Q: What does PBEsol give for Si: the Si(001) surface with 1 B, 1 P and 1 H added, and 1 Si removed, structure a29150?
A: The energy referenced to the starting point is 0.12 eV.